Computed values

Rb3Pr2AcTe6 in C2/m; r²SCAN+rVV10 (remark: 4f levels left out); calculated smallest direct band-gap energy Eg,dir: 2.16 eV; calculated band gap with SOC: 1.48 eV; calculated minimum direct band gap with spin-orbit coupling: 2.04 eV
C₅H₉N₂NaO₆ in P1̄, no. 2; r²SCAN+rVV10; density of states effective mass for electrons: 6.6 mₑ; conduction band effective density of states Nc at 300 K: 4.2e+20 per cm³; energy separation to the next conduction band: 0.14 eV; valence-band hole effective mass: 7.2 mₑ; mh* (DOS): 10 mₑ; effective density of states for holes at T = 300 K: 7.9e+20 per cm³